Q: What does CAM-B3LYP give for magnesium sesquicarbide (C2/m)?
A: The calculated direct gap Eg,dir is 5.827 eV.

Task: estimate the SevenNet-l3i5 (machine-learned potential) result for In4GaN4Sb (R3m).
Answer: average volume per atom 18.2 Å3/atom

Task: estimate the rev-vdW-DF2 result for Ta3CN2 (Amm2).
Answer: N(E) within ~0.2 eV of EF 0.222 states/eV per atom

Q: What does MGGAC give for indium(III) phosphate (I-4) (remark: doubtful)?
A: The orientationally averaged effective hole mass (harmonic average) is 5.095 m0.

Task: estimate the EV93 result for BaAsPN4 (Cc).
Answer: effective mass of electrons 0.69 m0

Q: What does optB88-vdW give for Mg3Ca (Fm-3m)?
A: The N(E) within ~0.2 eV of EF is 0.604 states/eV per atom and the average Fermi velocity is 6.214 10⁵ m/s.

Q: What does r²SCAN give for CeSeH (P6_3/mmc)?
A: The net magnetization is 0.33 μB/atom.

Q: What does vdW-DF3-opt2 give for ordered W0.5Mo0.5S2 (P-6m2) ((0001)-plane biaxial strain: +4.5%)?
A: The average volume per atom is 19.1 Å3/atom.

Task: estimate the PBEsol result for BeCd4S5 (I-4) (under 2 GPa pressure).
Answer: average volume per atom 21.4 Å3/atom

Task: estimate the PET-MAD-S 1.6 (machine-learned potential) result for In4GaP4Sb (Imm2) (at 3 GPa).
Answer: average volume per atom 25.0 Å3/atom

Task: estimate the r²SCAN result for AlB2P2As (I-4m2) (-1.5% biaxial strain in the (100) plane).
Answer: energy relative to the unstrained structure 6.939 meV/atom and mean in-plane stress σ∥ (positive = tensile) -4.924 GPa

Q: What does HSE03 give for ScAg2Al3 (P6/mmm)?
A: The average volume per atom is 18.0 Å3/atom.